When SnPbAgLiS2Se2 (P1) is calculated with DFT-r2SCAN, the density is 5.441 g/cm³, the mean distance to the nearest neighbour is 2.519 Å, the lattice constant a is 6.419 Å, the lattice constant b is 6.445 Å, the lattice constant c is 6.476 Å and the mean distance from Li to its 4 nearest neighbours is 2.538 Å.
We ran DFT-HSE06 on the Co-Li-Sn compound Co2LiSn (Fm-3m) (remark: doubtful: a missing or small moment may come from starting with too little spin, or none) and found that its density of states within about 0.2 eV of the Fermi level is 0.279 states/eV per atom, its shear modulus (Hill average) is 87.80 GPa, its Young's modulus (Hill average) is 218.6 GPa, its elastic constant C11 is 227.3 GPa, its elastic constant C12 is 100.4 GPa and its elastic constant C44 is 109.1 GPa.
When ordered CdS0.25Se0.75 (Pmn21) is calculated with SevenNet-l3i5 (machine-learned potential), the volume is 29.0 Å³ per atom.
We ran DFT-PBEsol on Yb2BiTe (ytterbium bismuth telluride) (R-3m) (remark: doubtful) and found that its density of states within about 0.2 eV of the Fermi level is 4.279 states/eV per atom and its mean Fermi velocity is 0.621 10⁵ m/s.
We ran PET-OMat-S (machine-learned potential) on the La-Ag-Ni-Zn compound LaAgNiZn (R3m) and found that its volume is 20.6 Å³ per atom.
When ordered Mg0.25Cd0.75Se (P-43m) (on the lattice of MgCd3S4) is calculated with HLE17, the calculated band gap is 2.41 eV.
When Ba3Ti2Te6 (barium titanium telluride) (I4/mmm) is calculated with DFT-HSE06, the volume is 37.2 Å³ per atom.
We ran PET-OMat-S (machine-learned potential) on HgMn3Se2Te2 (P3m1) (remark: not the ground state) and found that its elastic constant C44 is 10.67 GPa, its Poisson's ratio (Hill average) is 0.354, its longitudinal speed of sound in a polycrystal is 3.149 km/s, its transverse speed of sound in a polycrystal is 1.496 km/s and its elastic Debye temperature is 161.3 K.
When ordered CsK1.5Na0.5H2F (C2) is calculated with DFT-r2SCAN, the calculated band gap is 3.55 eV.
We ran PET-MAD-S 1.6 (machine-learned potential) on K2Fr2OBrCl (I4mm) and found that its shear modulus (Hill average) is 7.39 GPa, its Young's modulus (Hill average) is 18.79 GPa, its highest zone-centre vibration of the computed cell is 235.0 cm⁻¹, its energy of mixing from Fr2K2OBr2 and Fr2K2OCl2 in the I4/mmm structure is 2.696 meV/atom and its Poisson's ratio (Hill average) is 0.271.
When PbCaS2 (lead calcium sulfide) (R-3m) is calculated with DFT-HSE06, the calculated band gap is 2.42 eV.
We ran DFT-r2SCAN on the Ga-Ag compound GaAg3 (Pm-3m) (remark: doubtful) and found that its mean Fermi velocity is 12.00 10⁵ m/s.
When ZrSrP2O8 (C2/m) is calculated with r2SCAN+D3(BJ)-ATM, the mean electron effective mass is 1.91 electron masses.
When Ba3InO (barium indium oxide) (Pm-3m) is calculated with DFT-HSE06, the Poisson's ratio (Hill average) is 0.320, the longitudinal speed of sound in a polycrystal is 3.081 km/s, the transverse speed of sound in a polycrystal is 1.584 km/s and the elastic Debye temperature is 163.9 K.
We ran PBEsol+SOC on KAlSi (P63/mmc) and found that its calculated smallest direct gap is 0.747 eV.
When Al2B3N4Sb (Imm2) is calculated with DFT-r2SCAN, the density of states within about 0.2 eV of the Fermi level is 0.102 states/eV per atom.